{"compound": "SiCl3N(CH3)2* dissociation to SiCl2N(CH3)2* + Cl* over the hexagonal MoSi2(10-11) surface with Si termination", "method": "r2SCAN+rVV10//rev-vdW-DF2", "remark": "the same calculation in rev-vdW-DF2 missed its lab check; the saddle is mainly another motion than the bond's breaking", "reaction barrier measured from the adsorbed reactant [eV]": 0.77, "Ea,app (from the gas-phase reactant) [eV]": 0.09}